Calculated properties

diantimony trioxide [Fdd2, orthorhombic] was studied in PBEsol+D3 (remark: doubtful: it relaxed to a cell whose proportions differ from the given one's by over 8%), where its direction-averaged hole mass mh (harmonic mean) equals 1.521 m₀.

Within GGA-PBE, vacancy-ordered double perovskite Rb2TeCl6 [Fm-3m] is found to have a direction-averaged hole mass mh (harmonic mean) of 2.379 m₀.

Within SCAN, Ga5AlAs6 [P31m] is found to have a direction-averaged hole mass mh (harmonic mean) of 0.143 m₀.

Within r²SCAN, BaCaZr2O6 [P4/mmm, tetragonal] (remark: doubtful) is found to have a direction-averaged hole mass mh (harmonic mean) of 1.300 m₀.

Within rSCAN, Ta2Nb4Se15 [Cm] (remark: doubtful: the gap is so narrow that the bands may be inverted) is found to have a direction-averaged hole mass mh (harmonic mean) of 1.122 m₀.

Within GGA-PBEsol, Cd8S2Se3Te3 [Pm, monoclinic] (remark: doubtful: the gap is so narrow that the bands may be inverted) is found to have a direction-averaged hole mass mh (harmonic mean) of 0.177 m₀.

BiIn2GaO6 [R3, rhombohedral] was studied in r²SCAN, where its direction-averaged hole mass mh (harmonic mean) equals 1.958 m₀.

Within PBE+U, HfGeO4 [P-421m] is found to have a direction-averaged hole mass mh (harmonic mean) of 2.044 m₀.